Calculations on a Mg dopant on a Pd site in B20 PdAl (Mg doping level: 6.25%) with HSE06 yield a density of states within about 0.4 eV of the Fermi energy of 0.141 states/eV per atom.

Calculations on VHf₄TaC₆ (P1) with vdW-DF yield a density of states within about 0.4 eV of the Fermi energy of 0.324 states/eV per atom.

With HSE06, we obtain for neutral Y on the Sc site in YSc₂N (R-3m) (periodic cell with 36 atoms) a density of states within about 0.4 eV of the Fermi energy of 0.786 states/eV per atom.

With PBEsol, we obtain for Ge₂BiSbTe₆ (Cm) a density of states within about 0.4 eV of the Fermi energy of 0.370 states/eV per atom and a ΔH_mix relative to GeBiTe₃ (C2/m) and GeSbTe₃ (C2/m) of 1.049 meV per atom.

With r2SCAN, we obtain for Ni substituting for Pt in MgPt2Zn2Ga2 (R-3m) (1 in 8) a density of states within about 0.4 eV of the Fermi energy of 0.258 states/eV per atom.

Calculations on discandium carbide (P-3m1) with rSCAN yield a density of states within about 0.4 eV of the Fermi energy of 0.751 states/eV per atom.

With N12, we obtain for Sr₂Ni₄SnSb₃ (P-4m2) a density of states within about 0.4 eV of the Fermi energy of 0.593 states/eV per atom.

With HSE06, we obtain for neutral Hf on the Fe site (16-fold site) in HfFe₅ (F-43m) (periodic cell with 24 atoms) a density of states within about 0.4 eV of the Fermi energy of 0.231 states/eV per atom, a DOS spin polarization near EF of 26.28 %, a net μ_spin per cell of 44.47 Bohr magnetons and a largest single-site spin moment (m_max) of 3.166 Bohr magnetons.

With PBEsol, we obtain for a neutral Ni vacancy (site 1 of 5) in MoFeNi₁₄ (P4/mmm) (periodic cell with 32 atoms) a density of states within about 0.4 eV of the Fermi energy of 1.276 states/eV per atom, a DOS spin polarization near EF of -38.60 %, a net μ_spin per cell of 17.41 Bohr magnetons and a largest single-site spin moment (m_max) of 2.979 Bohr magnetons.

With TASK, we obtain for a Ge dopant on an Al site in In₂Al (C2/c) (1 out of 8) a density of states within about 0.4 eV of the Fermi energy of 0.382 states/eV per atom.

With SOGGA, we obtain for Ca₂Pd₃Sb (P6₃/mmc) a density of states within about 0.4 eV of the Fermi energy of 0.489 states/eV per atom.

With PBEsol, we obtain for a neutral Zr vacancy (next to 3 Mg, 12 Ni and 1 Zr) in MgZr₃Ni₈ (Cm) (periodic cell with 36 atoms) (remark: doubtful: it relaxed to a cell whose proportions differ from the given one's by over 8%) a density of states within about 0.4 eV of the Fermi energy of 0.815 states/eV per atom.

With r2SCAN, we obtain for Nb substituting for V in Ta5VSn2 (P-4m2) (1 in 4) a density of states within about 0.4 eV of the Fermi energy of 0.990 states/eV per atom.

With HSE03, we obtain for an Al dopant on a Si site in BaIr₄Si₄ (I4/m) (1 out of 12) a density of states within about 0.4 eV of the Fermi energy of 0.239 states/eV per atom.

Calculations on a Tl dopant on a Sn site (site 3 of 3) in Sn₃Ge₄ (P-1) (1 out of 12) with HSE06 yield a density of states within about 0.4 eV of the Fermi energy of 0.112 states/eV per atom.

With PBEsol, we obtain for Ag₂IrCu₂₁ (P2/m) a density of states within about 0.4 eV of the Fermi energy of 0.342 states/eV per atom and a ΔH_mix relative to AgCu₇ (Pmmm) and IrCu₇ (Pmmm) of 5.837 meV per atom.

Calculations on a neutral Y vacancy (next to 3 Se and 3 Te) in Y6Te3Se2 (C2/m) (33-atom cell) with PBEsol yield a density of states within about 0.4 eV of the Fermi energy of 0.637 states/eV per atom.

With SOGGA11, we obtain for TaRhSi (Pnma) a density of states within about 0.4 eV of the Fermi energy of 0.341 states/eV per atom.

Calculations on La₂Ir₃Ga (R-3m) with r2SCAN+rVV10 yield a density of states within about 0.4 eV of the Fermi energy of 0.509 states/eV per atom.

Calculations on an Ag dopant on a Ta site in cubic Laves phase TaCr₂ (1 out of 8) with r2SCAN+SOC yield a density of states within about 0.4 eV of the Fermi energy of 0.791 states/eV per atom.

Calculations on a neutral Ti vacancy (site 1 of 4) in Ti₅Mo₃C₂N₂ (C2) (periodic cell with 36 atoms) with PBEsol yield a density of states within about 0.4 eV of the Fermi energy of 0.552 states/eV per atom.

With HSE06, we obtain for Pb substituting for Sb (4-fold site) in Ca2Rh4InSb3 (C222) (1 in 9) a density of states within about 0.4 eV of the Fermi energy of 0.460 states/eV per atom.

With PBEsol, we obtain for MnAgCuAl (F-43m) (remark: doubtful) a density of states within about 0.4 eV of the Fermi energy of 0.353 states/eV per atom and a DOS spin polarization near EF of -22.04 %.

With MS1, we obtain for a Ru dopant on an In site in NaCl-type indium monotelluride (1 out of 16) a density of states within about 0.4 eV of the Fermi energy of 0.396 states/eV per atom.